Computed values

| Compound | Case | Functional | Remark | Result |
|---|---|---|---|---|
| α-cristobalite SiO2(101) slab bearing 4.9 single silanols (≡Si-OH) per square nanometer of surface | band of the O-H stretch of hydrogen-bonded OH bonded to Si (the lower in wavenumber of 2 such; one mode per cell) at the reacting site before the step O-Ru(C5H5)(CO)2* + H2O → O-Ru(OH)(CO)2* + CpH (earlier: RuCpEt(CO)2 binds at O-H and loses Et as C2H6), 1.6 nm² surface cell | DFT (PBEsol) | such values missed their lab check in r2SCAN+rVV10 | harmonic wavenumber 3216 cm-1 |
| 2H-AlN | nitrogen interstitial complexed with substitutional scandium on the aluminum site, charge -3, Cs symmetry, local vibrational mode: the 2nd highest of 3, mostly of atoms other than the defect's N | RPBE at r2SCAN's lattice | - | harmonic wavenumber (72-site cell, one k-point) 1025 cm-1 |
| anatase (TiO2) | hydrogen interstitial defect complexed with substitutional magnesium on the titanium site, charge -1, C1 but nearly Cs symmetry, local vibrational mode: the 2nd highest of 2, a bend or wag of H across its bond to O | PBEsol at r2SCAN's lattice | - | harmonic wavenumber 899 cm-1 |
| hydroxylated m-HfO2(001) with 7.6 bridging OH/nm² | band of the Hf-Cl stretch of Cl bonded to Hf (mixed with the Hf-O stretch of OH bonded to two Hf; one mode per cell) at the reacting site before the step O-H* + (O)2HfCl2* → (O)3HfCl* + HCl (earlier: HfCl4 binds at O-H and loses Cl as HCl, then the grafted group loses Cl as HCl to another O-H; one surface proton had also moved), 1.1 nm² surface cell | r2SCAN+rVV10 | such values missed their lab check in r2SCAN+rVV10; less sure, as it couples to atoms that were held | harmonic wavenumber 369 cm-1; harmonic wavenumber with D in place of H 372 cm-1 |
| Si(100)-(2×1), with one OH and one H on each dimer, and every OH on the same side of the row | band of the O-H stretch of OH bonded to Si (one mode per cell) at the reacting site after the step O-H* + O-MoO2Cl* → (O)2MoO2* + HCl (earlier: MoO2Cl2 binds at O-H and loses Cl as HCl), 1.2 nm² cell | r2SCAN+rVV10 | the product may have lower forms | harmonic wavenumber 3797 cm-1; anharmonic wavenumber (Morse estimate) 3609 cm-1; harmonic wavenumber with D in place of H 2765 cm-1 |
| 2H-MoS2 | hydrogen interstitial defect complexed with substitutional fluorine on the sulfur site, 2H polytype, at the measured lattice, charge -1, Cs symmetry, local vibrational mode: the highest of 4 | RPBE | - | harmonic wavenumber 1200 cm-1 |
| wurtzite GaN | nitrogen interstitial complexed with substitutional manganese on the gallium site, charge -1, Cs symmetry, local vibrational mode: the 3rd highest of 3, in a phonon gap | HSE06 at r2SCAN's lattice | its lab check passed, but had no case like this | harmonic wavenumber 437 cm-1 |
| hydroxylated α-Al2O3(0001), with 15.3 bridging OH per nm² | band of the bend of OH bonded to two Al (mixed with the rock of CH3 bonded to Si; the lower in wavenumber of 2 such; 2 modes per cell) at the reacting site before the step O-H* + O-SiMe2(NMe2)* → (O)2SiMe2* + HNMe2 (earlier: SiMe2(NMe2)2 binds at O-H and loses NMe2 as HNMe2), 1.4 nm² cell | r2SCAN+rVV10 | such values missed their lab check in r2SCAN+rVV10 | harmonic wavenumber (intensity-weighted mean) 852 cm-1 |